Calculated properties

| compound | space group | system | functional | result |
|---|---|---|---|---|
| beta-Ga2O3 | C2/m | (100) surface, 17.9 Å film | DFT (PBEsol) | mean distance to the nearest neighbour 1.869 Å; distance between the film's outermost nuclei 16.07 Å; shortest distance between two atoms 1.831 Å |
| rutile MgF2 | P42/mnm | (100) surface, 7.0 Å film | DFT (PBE) | mean distance to the nearest neighbour 1.956 Å; distance between the film's outermost nuclei 6.672 Å; shortest distance between two atoms 1.919 Å |
| Ge2Sc2Se5 | P-3m1 | free-standing 2D crystal, 1L | r2SCAN+rVV10 | mean distance to the nearest neighbour 2.709 Å; height between the outermost atoms 12.74 Å; lattice constant a 3.911 Å |
| As2B6N3P | P31m | (10-10)-oriented surface, d_slab = 8.9 Å | DFT (PBE) | mean distance to the nearest neighbour 1.623 Å; distance between the film's outermost nuclei 8.408 Å; shortest distance between two atoms 1.441 Å |
| CoFe2 | Fmmm | (100)-oriented surface, d_slab = 5.7 Å | DFT (PBE) | mean distance to the nearest neighbour 2.360 Å; distance between the film's outermost nuclei 4.186 Å; shortest distance between two atoms 2.355 Å |
| InAlPAs | Pm | (010) surface, 10.2 Å film | DFT (PBEsol) | mean distance to the nearest neighbour 2.432 Å; distance between the film's outermost nuclei 8.684 Å; shortest distance between two atoms 2.334 Å |
| TaNbC2 | P-6m2 | (11-20) surface, 9.2 Å film | DFT-LDA | mean distance to the nearest neighbour 2.069 Å; distance between the film's outermost nuclei 7.843 Å; shortest distance between two atoms 2.005 Å |
| NaFeAs (sodium iron arsenide) | P4/nmm | (100)-oriented surface, d_slab = 7.9 Å | DFT (PBE) | mean distance to the nearest neighbour 2.524 Å; distance between the film's outermost nuclei 6.785 Å; shortest distance between two atoms 2.311 Å |